Computed values

## Cu$_2$NiO$_3$ (P4$_2$/mmc, tetragonal), uniaxial strain ∥ [110]: +1.2%
PBE results
mean ε$_{trans}$: -0.512 %

## Si$_5$CGe$_4$ (R3m, rhombohedral), uniaxial strain ∥ [1$\bar{1}$00]: +2%
r²SCAN results
mean ε$_{trans}$: -0.449 %